Simulation summary

formula  space group  system  theory  calculated energy gap [eV]  lab value
ZrPtRuZn  F-43m  -  HSE06  0.00  -
GaKTe2  I-42d  -  HISS  2.56  -
fluorite CaF2  -  (110) in-plane biaxial strain of +3%, no out-of-plane cell relaxation  HSE06  9.00  unstrained CaF2 (Fm-3m): band gap 11.6 eV (band edge from absorption shoulder above the 11.2 eV exciton peak, VUV optical spectroscopy)
Ga2SnTe  I-42d  -  TM  0.33  -
Cs4RbCuO2S  P4/mmm  -  DD-r2SCANH+SOC  3.44  -
YHSe2  P21/m  -  rVV10  1.47  -
As2Se3  R-3m  +2.4% biaxial strain in the (0001) plane  r2SCAN+D3(BJ)  0.35  unstrained As2Se3 (amorphous): optical gap 1.77 eV
AlInN4Sc2  P2/m  ε_[100] = +1.2%, uniaxial  DD-RSH-CAM  2.85  -